SnGeCSi9 [Cm] / r²SCAN+rVV10 / N(E) within ~0.4 eV of EF: 0.090 states/eV per atom
InGaSc2Al2N6 [Cm] / PET-OMat-S (machine-learned potential) / ΘD (elastic): 556.4 K
orthorhombic ordered In0.5Ga0.5P [Pmn21], Pb substituting for Ga, (001)-oriented, in-plane biaxial strain of -2.25%, 1 of 8 sites doped / PBE / ΔE_sub: 2.20 eV
orthorhombic Cd2Zn2SeS3 [Fmm2] / PBE / volume per atom: 23.8 Å³ per atom
Sn4S5Se3 [Pm], Cl substituting for Se (site 3 of 3), 1 in 6 / SevenNet-l3i5+D3(BJ) (machine-learned potential) / ΔE_sub: -1.09 eV
NaHF2 [R-3m], Pt substituting for Na, 1 in 8 / PBEsol / unit-cell parameter a: 3.535 Å / lattice parameter c: 13.76 Å / avg. dopant–NN distance (6 neighbors): 2.461 Å / atomic volume change ΔΩ/Ω0: 1.911 %
orthorhombic V3SnO8 [Immm] / AM05 / N(E) within ~0.4 eV of EF: 0.452 states/eV per atom / spin polarization near the Fermi level: 87.72 % / maximum spin magnetic moment on a single atom: 1.094 Bohr magnetons / VO2–SnO2 mixing energy (P42/mnm endmembers as reference): 62.23 meV/atom
(110) B1 yttrium bismuthide surface, t_film = 6.6 Å / vdW-DF-cx / surface energy γ: 1.27 J/m²